Simulation summary

Se substituting for S (site 1 of 3) in Ag2CdSiS4 (Pmn21) (1 in 16) was studied in TM (remark: doubtful: it includes the strain energy of another functional's geometry), where its substitution energy equals 0.38 eV.
P substituting for S (site 7 of 10) in Ta3NbMoS10 (Cm) (1 in 30) was studied in HSE06+D3(BJ), where its substitution energy equals 2.30 eV.